Computed values

According to PBEsol, the (110) surface of TiNb3 (Fm-3m) (9.2 Å film) has a work function of 4.6 eV.
According to mBEEF, Ag substituting for Ir (next to 2 Fe, 8 Ir and 2 Pt) in FeIr6Pt (P4/mmm) (1 in 24) (remark: doubtful: it includes the strain energy of another functional's geometry) has a substitution energy of 1.1 eV.
According to HSE06, neutral interstitial boron in V15Ru (Pm-3m) (32-atom cell, Ru-rich) (remark: doubtful: it includes the strain energy of another functional's geometry) has a formation energy of -0.2 eV.
At the HSE12s level, the (100) surface of Mg2C3 (Pnnm) (7.9 Å film) shows a theoretical smallest direct gap of 1.661 eV.
At the r2SCAN level, a neutral Al interstitial in Ca2Zn4AlGe3 (P-4m2) (40-atom cell, from the pure elements) (remark: doubtful: a label or description may not fit the structure that was computed) shows a formation energy of 3.0 eV.
At the SCAN+rVV10 level, a neutral Ti-on-V antisite in VTiTaO6 (P42nm) (36-atom cell, from the pure elements) (remark: doubtful: it includes the strain energy of another functional's geometry) shows a formation energy of -1.6 eV.
At the r2SCAN level, the (110) surface of CrMoAs2 (Pmc21) (8.7 Å film) (remark: doubtful) shows a work function of 4.9 eV.
According to r2SCAN, neutral antisite iron on the ruthenium sublattice in HfRuFeGa (F-43m) (32-atom cell, from the pure elements) (remark: doubtful) has a formation energy of 0.7 eV.
According to r2SCAN+rVV10, a neutral H interstitial in SrFeCr2O8 (P-3m1) (36-atom cell) has a density of states within about 0.4 eV of the Fermi level of 0.259 states/eV per atom, a spin polarisation near the Fermi level of -78.29 %, a net spin moment of the cell of 13.01 μB and a largest spin moment on one atom of 3.786 μB.
According to v2-sregTM, the (100) surface of Sr2Pd2Bi3 (C2/m) (15.9 Å film) has a work function of 3.1 eV.
According to PBEsol+SOC, a (110)-oriented MnCo4Al5 surface (P4/mmm) (4.0 Å film) has a work function of 4.7 eV.
At the HSE06 level, a (11-20)-oriented V4AlC2P surface (P-6m2) (5.9 Å film) (remark: doubtful: it includes the strain energy of another functional's geometry) shows a surface energy of 2.9 J/m2.
According to HISS, a neutral vanadium vacancy in TiV2Si6 (C222) (36-atom cell) has a density of states within about 0.4 eV of the Fermi level of 0.256 states/eV per atom.
According to rev-vdW-DF2, a (100)-oriented LaPtGe3 surface (P2/m) (12.7 Å film) has a density of states within about 0.2 eV of the Fermi level of 0.424 states/eV per atom.
According to PBEsol, hafnium-site tantalum in HfPdSi (Pnma) (1 in 16) has a substitution energy of 1.1 eV.
According to r2SCAN, calcium-site magnesium in C15 CaRh2 (1 in 8) has a lattice constant a of 7.483 Å, a mean distance from the doped site to its 16 nearest neighbours of 3.068 Å and a change in volume per atom of -1.118 %.
At the vdW-DF-cx level, a (110)-oriented MgRuCoSi surface (F-43m) (10.3 Å film) shows a work function of 4.1 eV.
At the PET-OMAD-S (machine-learned potential) level, InAl5As6 (C2) shows a lowest optical phonon at the zone centre (negative if imaginary) of 62.07 cm⁻¹.
At the HSE06 level, Co4Ni (I4/m) (remark: doubtful: the cell isn't fully relaxed) shows a magnetic moment of 1.7 μB/atom.
According to HSE06, a film with its surfaces parallel to the (0001) planes of Ba2NiF6 (about 9 Å thick (on the ordered crystal's own axes)) has a magnetic moment of 0.2 μB/atom.
According to EAM (force field), Ti2Ta2Pt4Al3Cu5 (Fmm2) (remark: doubtful: it relaxed to a cell whose proportions differ from the given one's by over 8%) has a highest zone-centre vibration of the computed cell of 336.7 cm⁻¹.
According to PBEsol, a neutral chlorine vacancy (site 1 of 2) in ordered K0.5Na0.5SnCl3 (R3) (30-atom cell) has a net spin moment of the cell of 1 μB and a largest spin moment on one atom of 0.246 μB.
At the PBEsol level, neutral antisite antimony on the indium sublattice (site 3 of 5) in In5Ga2As2Sb5 (R3m) (42-atom cell, from the pure elements) (remark: doubtful: it relaxed to a cell whose proportions differ from the given one's by over 8%) shows a formation energy of 1.4 eV.
At the HSE06 level, TlHClBr (Cm) shows a theoretical widest gap near the Fermi level of 4.404 eV and a theoretical gap between filled and empty levels of 4.404 eV.